Task: estimate the r2SCAN on HSE06 geometries result for V<sub>Si</sub>–F<sub>i</sub> in 4H-silicon carbide (4H polytype, charge -1, spin 1, on the hexagonal site of Si, about Cs symmetry, nucleus: C with 4 Si at 1.87 to 1.90 Å, 2.93 Å from the atom with the most spin) (remark: in a test radical the isotropic part was over 25% off the all-electron value).
Answer: ¹³C Fermi contact term a 7.48 MHz and axial component b of the carbon-13 hyperfine tensor (A∥ = a + 2b) 1.29 MHz